| formula | space group | experiment | method | result |
|---|---|---|---|---|
| Co₄ZnGa₁₁ | P2/m | - | Boltzmann equation in r2SCAN | coherence fraction κC/(κP + κC) at room temperature from r2SCAN BTE calculations 15.67 %; mean relative phonon linewidth at room temperature (r2SCAN) 2.9 % |
| enargite-type Cu₃PS₄ | - | - | Boltzmann equation in r2SCAN | coherence fraction κC/(κP + κC) at room temperature from r2SCAN BTE calculations 3.39 %; lattice thermal conductivity anisotropy κ_max/κ_min at room temperature (r2SCAN) 1.4; lowest directional κL at room temperature (r2SCAN) 4.17 W m⁻¹ K⁻¹; mean relative phonon linewidth at room temperature (r2SCAN) 3.1 %; orientation-averaged phonon thermal conductivity at room temperature from r²SCAN Boltzmann transport calculations 4.81 W m⁻¹ K⁻¹ |
| ScAlO₃ perovskite | Pnma | - | Boltzmann equation in r2SCAN | coherence fraction κC/(κP + κC) at room temperature from r2SCAN BTE calculations 5.00 %; r2SCAN Boltzmann-transport lattice thermal conductivity anisotropy (highest/lowest direction) at room temperature 1.16; lowest directional κL at room temperature (r2SCAN, phonon BTE) 11.32 W m⁻¹ K⁻¹; mean relative phonon linewidth at room temperature (BTE, r2SCAN) 1.20 %; κl,avg at room temperature (r²SCAN) 12.1 W m⁻¹ K⁻¹ |
| Y3InSe6 | Cmc21 | - | Boltzmann equation in r2SCAN+rVV10 | coherence fraction κC/(κP + κC) at room temperature from r2SCAN BTE calculations 9.32 %; r2SCAN Boltzmann-transport lattice thermal conductivity anisotropy (highest/lowest direction) at room temperature 1.48; lowest directional κL at room temperature (r2SCAN, phonon BTE) 1.68 W m⁻¹ K⁻¹; mean relative phonon linewidth at room temperature (BTE, r2SCAN) 1.47 %; average lattice thermal conductivity at room temperature (r2SCAN+rVV10) 2.14 W m⁻¹ K⁻¹ |
| KBaSb | P-62m | - | Boltzmann equation in r2SCAN+rVV10 | coherence fraction κC/(κP + κC) at room temperature from r2SCAN BTE calculations 12.24 %; r2SCAN Boltzmann-transport lattice thermal conductivity anisotropy (highest/lowest direction) at room temperature 1.18; lowest directional κL at room temperature (r2SCAN, phonon BTE) 0.80 W m⁻¹ K⁻¹; mean relative phonon linewidth at room temperature (BTE, r2SCAN) 2.32 %; orientation-averaged phonon thermal conductivity at room temperature from r²SCAN Boltzmann transport calculations 0.85 W m⁻¹ K⁻¹ |
| ordered ZnSiAs₁.₅P₀.₅ | C2 | - | Boltzmann equation in r2SCAN+rVV10 | coherence fraction κC/(κP + κC) at room temperature from r2SCAN BTE calculations 0.26 %; r2SCAN Boltzmann-transport lattice thermal conductivity anisotropy (highest/lowest direction) at room temperature 1.11; lowest directional κL at room temperature (r2SCAN, phonon BTE) 20.58 W m⁻¹ K⁻¹; mean relative phonon linewidth at room temperature (BTE, r2SCAN) 0.62 %; average lattice thermal conductivity at room temperature (r2SCAN+rVV10) 21.65 W m⁻¹ K⁻¹ |
| high-temperature clinoenstatite (MgSiO₃) | - | MgSiO3 (enstatite, Pbca): thermal conductivity 4.34 W/(m K) (293 K) | Boltzmann equation in r2SCAN | coherence fraction κC/(κP + κC) at room temperature from r2SCAN BTE calculations 7.48 %; r2SCAN Boltzmann-transport lattice thermal conductivity anisotropy (highest/lowest direction) at room temperature 1.97; lowest directional κL at room temperature (r2SCAN, phonon BTE) 6.16 W m⁻¹ K⁻¹; mean relative phonon linewidth at room temperature (BTE, r2SCAN) 1.49 %; orientation-averaged phonon thermal conductivity at room temperature from r²SCAN Boltzmann transport calculations 8.36 W m⁻¹ K⁻¹ |
| Zn₂TaN₃ | Cmc2₁ | - | Boltzmann equation in r2SCAN | coherence fraction κC/(κP + κC) at room temperature from r2SCAN BTE calculations 0.81 %; r2SCAN Boltzmann-transport lattice thermal conductivity anisotropy (highest/lowest direction) at room temperature 1.17; lowest directional κL at room temperature (r2SCAN, phonon BTE) 21.45 W m⁻¹ K⁻¹; mean relative phonon linewidth at room temperature (BTE, r2SCAN) 0.82 %; orientation-averaged phonon thermal conductivity at room temperature from r²SCAN Boltzmann transport calculations 22.82 W m⁻¹ K⁻¹ |
| YIn₃N₄ | Cm | - | Boltzmann equation in r2SCAN | coherence fraction κC/(κP + κC) at room temperature from r2SCAN BTE calculations 0.00 %; r2SCAN Boltzmann-transport lattice thermal conductivity anisotropy (highest/lowest direction) at room temperature 1.40; lowest directional κL at room temperature (r2SCAN) 37.5 W m⁻¹ K⁻¹; mean relative phonon linewidth at room temperature (BTE, r2SCAN) 0.30 %; orientation-averaged phonon thermal conductivity at room temperature from r²SCAN Boltzmann transport calculations 44.44 W m⁻¹ K⁻¹ |
| AlSiP | R3m | - | Boltzmann equation in r2SCAN | coherence fraction κC/(κP + κC) at room temperature from r2SCAN BTE calculations 0.00 %; r2SCAN Boltzmann-transport lattice thermal conductivity anisotropy (highest/lowest direction) at room temperature 1.31; lowest directional κL at room temperature (r2SCAN, phonon BTE) 68.84 W m⁻¹ K⁻¹; mean relative phonon linewidth at room temperature (BTE, r2SCAN) 0.30 %; orientation-averaged phonon thermal conductivity at room temperature from r²SCAN Boltzmann transport calculations 82.89 W m⁻¹ K⁻¹; direction-averaged κL (r2SCAN, 300 K, 20 nm grains) 12.0 W m⁻¹ K⁻¹ |
| Zn₃InAlO₆ | R3m | - | Boltzmann equation in r2SCAN | coherence fraction κC/(κP + κC) at room temperature from r2SCAN BTE calculations 1.00 %; r2SCAN Boltzmann-transport lattice thermal conductivity anisotropy (highest/lowest direction) at room temperature 2.06; lowest directional κL at room temperature (r2SCAN, phonon BTE) 14.87 W m⁻¹ K⁻¹; mean relative phonon linewidth at room temperature (BTE, r2SCAN) 1.00 %; orientation-averaged phonon thermal conductivity at room temperature from r²SCAN Boltzmann transport calculations 25.35 W m⁻¹ K⁻¹; direction-averaged κL (r2SCAN, 300 K, 20 nm grains) 6.37 W m⁻¹ K⁻¹ |
| defect chalcopyrite HgAl₂S₄ | - | - | Boltzmann equation in r2SCAN | coherence fraction κC/(κP + κC) at room temperature from r2SCAN BTE calculations 4.00 %; r2SCAN Boltzmann-transport lattice thermal conductivity anisotropy (highest/lowest direction) at room temperature 1.00; lowest directional κL at room temperature (r2SCAN, phonon BTE) 2.61 W m⁻¹ K⁻¹; mean relative phonon linewidth at room temperature (BTE, r2SCAN) 2.20 %; orientation-averaged phonon thermal conductivity at room temperature from r²SCAN Boltzmann transport calculations 2.62 W m⁻¹ K⁻¹; direction-averaged κL (r2SCAN, 300 K, 20 nm grains) 1.11 W m⁻¹ K⁻¹ |